Calculated properties

W substituting for Ru at the coincidence interface of RuAl(110) with N-terminated TiN(111), substituting for Ru 0.9 Å from the interface plane, one solute atom per 1.64 nm², matched at 13:21 surface cells, rotated by 11.3°, TiN strained by 1.7% and -1.2%; r2SCAN (remark: not checked against measurements; an idealized interface, with no sites tried inside the TiN); segregation energy from a substitutional site in bulk RuAl (negative if bound) -0.67 eV
W_Ru at the Σ5 (210)[001] STGB of CsCl-type RuAl, substituting on the most open Ru site, one solute atom per 1.19 nm²; r2SCAN (remark: not checked against measurements); segregation energy from a substitutional site in bulk RuAl (negative if bound) -1.84 eV
Ni on the Al site at the coincidence interface between RuAl(110) and O-terminated α-quartz SiO2(0001), one solute atom per 1.26 nm², matched at 10:6 surface cells, rotated by 0°, SiO2 strained by 1.1% and -1%; RPBE (remark: not checked against measurements; an idealized interface, with no sites tried inside the SiO2; the partner has distorted; the host has moments that may be an artifact; the interface was relaxed in a higher electronic state); segregation energy from a substitutional site in bulk RuAl (negative if bound) (most stable site) -0.41 eV